Computed values

formula & system & method & remark & result \\
\hline
amorphous germanium-selenium-sulfur (6 at.% Ge, 37 at.% Se and 57 at.% S) & - & r²SCAN+rVV10 & a learned potential made the glass & mass density ρ$_{m}$ 2.968 g cm⁻³; Young modulus 10.045 GPa; mean coordination number ⟨r⟩ 2.120; average bond length 2.204 Å; formation energy per atom (E$_{form}$) 0.041 eV atom⁻¹ \\
amorphous Zr-Ta-O (cation ratio Zr:Ta = 60:40) & - & r²SCAN+rVV10 & a learned potential made the glass & c$_{v}$ (harmonic, 500 K) 0.436 J/g·K; c$_{v}$ (harmonic, 600 K) 0.452 J/g·K \\
amorphous Si62H38 at 1.868 g/cm³ & - & r²SCAN+rVV10 & a learned potential made the glass & c$_{v}$ (harmonic, 500 K) 1.09 J/g·K; c$_{v}$ (harmonic, 600 K) 1.14 J/g·K \\
amorphous SiO$_{2}$ & Au interstitial, mean over sites & hybrid DFT (HSE06) & this method failed its lab check; a learned potential made the glass; HSE06 spreads holes too much in silica; often metastable & charge-state transition level (+2/+1) referenced to the VBM -0.13 eV; charge-state transition level (+2/+1) under the CBM 7.62 eV \\
amorphous indium-arsenic-selenium (12 at.% In, 28 at.% As and 60 at.% Se) & - & r²SCAN+rVV10 & a learned potential made the glass & electronic contribution to the dielectric constant 8.82; total static dielectric constant 17.9 \\
amorphous Al-doped HfO$_{2}$ (18 cation % Al) & - & r²SCAN+rVV10 & a learned potential made the glass & electronic contribution to the dielectric constant 4.18; total static dielectric constant 18.0 \\
amorphous Ti-Ta-O (cation ratio Ti:Ta = 55:45) & - & r²SCAN+rVV10 & a learned potential made the glass & electronic contribution to the dielectric constant 4.96; total static dielectric constant 24.4 \\
amorphous arsenic-selenium-sulfur (25 at.% As, 70 at.% Se and 5 at.% S) & - & r²SCAN with HSE06's shift & a learned potential made the glass; this method failed a lab check: Tauc gap, between like materials & calculated Tauc optical gap 1.486 eV \\